Bi3ScO6 in #148 by r2SCAN meta-GGA -> bulk elastic modulus 74 GPa
Mn9Co7 in #221 by r2SCAN meta-GGA (remark: metallic, and in good metals electrons carry most of the heat) -> PBEsol Wiedemann-Franz electronic thermal conductivity κel at 300 K 46 W/m·K, Pugh's ratio B/G 1.62, compressional wave velocity 6.27 km/s, speed of sound (transverse waves) 3.65 km/s, mean sound velocity vm 4.05 km/s, Debye temperature TD 529 K, κph,min 1.5 W/m·K
Li3(SO3)(OH) in #11 by r²SCAN+rVV10 -> mean atomic volume 10.1 A^3/atom
Mg3PdO2(BO3)2 in C2/m by r2SCAN meta-GGA -> Pugh's ratio B/G 1.98, compressional wave velocity 7.94 km/s, speed of sound (transverse waves) 4.36 km/s, mean sound velocity vm 4.86 km/s, Debye temperature TD 680 K, κph,min 2.0 W/m·K